Simulation summary

SiGe (F-43m) with Mg replacing 3.12% of the Si atoms (7.3×10²⁰ cm⁻³), ordered alloy supercell, periodic charge-neutral doping, pristine r2SCAN lattice constants, SOC not included
functional: DFT (r2SCAN)
remark: not checked against measurements
atom-projected weight of Mg at the conduction band edge EC: 0.3 %
spin splitting at the bottom of the conduction band (E_minority − E_majority): 0.001 eV